crystal & space group & system & theory & result \\
\hline
tetragonal BaAu$_2$O$_4$ (barium gold oxide) & I4$_1$/a, No. 88 & (101) surface, terminated by half a plane of Au over Ba & r2SCAN & energy of occupied surface states above the valence band maximum 0.41 eV; average surface stress (f$_{xx}$ + f$_{yy}$)/2 (positive in tension) 0.8 N/m \\
orthorhombic intermetallic Tm$_2$Pt(001) surface & Pnma, No. 62 & terminated by Tm over Pt & r2SCAN & average surface stress (f$_{xx}$ + f$_{yy}$)/2 (positive in tension) 1.0 N/m \\